DFT results

crystal & system & method & remark & ¹⁷O quadrupole coupling constant (C_Q) [MHz] & EFG asymmetry parameter η \\
\hline
amorphous phase of InGaZnO$_{4}$ (270 K/ps quench) & O atom (bonded to 2 In and 2 Zn; 2.40 Å from the defect) at interstitial H (charge -1; as H on metal; nearest metals Ga at 1.8 Å, Zn at 1.8 Å, Zn at 2.0 Å, Ga at 2.7 Å and In at 3.5 Å) & r2SCAN & such values missed their lab check; a learned potential made the glass; usually not the lowest form at this charge & 1.73 & 0.14 \\